First-principles data

C in Fd-3m, tin substitutional neighboring a carbon vacancy, charge +1, spin 1/2, about C2h symmetry, nucleus: C with 3 C at 1.51 Å and 1 Sn at 2.09 Å, with the most spin, mean of 2 alike by PBEsol on HSE06 geometries (remark: not a gapped ground state in this method) => A_iso(¹³C) 45.5 MHz, dipolar ¹³C hyperfine coupling constant T (A∥ = a_iso + 2T) 20.2 MHz, net unpaired spin inside the atomic Voronoi polyhedron 0.171 electrons
4H-SiC in P6_3mc, ruthenium at the silicon position, 4H polytype, charge -1, spin 1/2, on the hexagonal site of Si, about Cs symmetry, nucleus: C with 3 Si at 1.85 to 1.87 Å and 1 Ru at 2.00 Å, 2.0 Å from the atom with the most spin, mean of 2 alike by hybrid DFT (HSE06) => A_iso(¹³C) -9.03 MHz, dipolar ¹³C hyperfine coupling constant T (A∥ = a_iso + 2T) 3.18 MHz, net unpaired spin inside the atomic Voronoi polyhedron 0.034 electrons, integrated s spin density inside the atomic PAW sphere -0.001 electrons, atomic p spin population ρ_p (PAW sphere) 0.005 electrons